Crystal, Case, Functional, Remark, "Forward activation energy, relative to the initial state (IS) [eV]", TS energy relative to separated reactants [eV]
"bare tetragonal W2N(001), of the β-Mo2N type", "etch step *NH + HCl(g) → Cl (on 2 W) + *NH-H (HCl splitting its H-Cl bond; once the site has reacted with 1 HCl), 1.46 nm² cell", RPBE//r2SCAN+rVV10, "not checked against measurements; a barrierless path may exist; a higher saddle may lie on the way; a lower path may exist; its electronic state is in doubt; the reference surface relaxed to a lower form; the saddle covers only a later part of the step; the surface is metastable, as it has a lower form", 1.54, -0.28